Simulation summary

formula	space group	system	functional	remark	result
Pd₄S	P4̄2₁c, no. 114	-	r2SCAN	-	calculated band gap 0.0 eV
TaNb3Se3S3	Pm	-	HSE06	-	density of states within about 0.4 eV of the Fermi level 0.307 states/eV per atom; energy of mixing from Nb4Se3S3 and Ta4Se3S3 in the Pm structure -7.210 meV/atom
PtTiSe₂Te₂	Cm, no. 8	-	r²SCAN+rVV10	-	lattice constant a 13.85 Å; lattice constant b 3.747 Å; lattice constant c 6.312 Å; density 7.432 g/cm³; mean distance to the nearest neighbour 2.546 Å; mean distance from Se to its 3 nearest neighbours 2.543 Å
Cu7Ge	Fm-3m	Bi substituting for Ge, 1 in 4	MS1	doubtful	density of states within about 0.4 eV of the Fermi level 0.318 states/eV per atom
(101) Ga₂MgTe₄ surface	I4̄2m, no. 121	21.4 Å film	r2SCAN	-	electron affinity 4.4 eV
Zn₂RhTa	P4mm, no. 99	-	HSE06	-	density of states within about 0.4 eV of the Fermi level 0.264 states/eV per atom
AuRb₄I₂Cl	P2/m, no. 10	Se incorporated on the Cl sublattice, 1 in 4	r²SCAN+D3(BJ)-ATM	-	net spin moment of the cell 1 μB; largest spin moment on one atom 0.840 μB
Sn₂CuS₄	I4₁/amd, no. 141	Ag incorporated on the Cu sublattice, 1 in 4	r2SCAN	doubtful: it includes the strain energy of another functional's geometry	substitution energy 0.4 eV
Sn₃Ge₂Si₇	Cm, no. 8	-	PET-OMat-S (machine-learned potential)	-	volume 24 Å³ per atom
(112̄0) GaNaSi surface	P6₃/mmc, no. 194	8.2 Å film	r²SCAN+D3(BJ)	-	electron affinity 3.6 eV
MgCaP₂Se₆	R3, no. 146	atomically thin sheet, 1 layer	r²SCAN+D3(BJ)	-	mean electron mass 0.47 electron masses
SnInLa₁₄	P4/mmm, no. 123	neutral native In interstitial, 32-atom cell	r2SCAN	-	density of states within about 0.4 eV of the Fermi level 1.273 states/eV per atom
SnCu₂Te₃	Cm, no. 8	Ru incorporated on the Sn sublattice, 1 in 5	r2SCAN	-	density of states within about 0.4 eV of the Fermi level 0.238 states/eV per atom
(100) Al₂AgTi surface	I4̄m2, no. 119	9.7 Å film	r2SCAN	-	surface energy 1.7 J/m²
laitakarite (Bi₄Se₂S)	-	neutral B interstitial, 28-atom cell	vdW-DF2	-	density of states within about 0.4 eV of the Fermi level 0.287 states/eV per atom
ordered Al₀.₅Ga₀.₅SiO₃	P31m, no. 157	-	M06-2X	-	calculated band gap 7.4 eV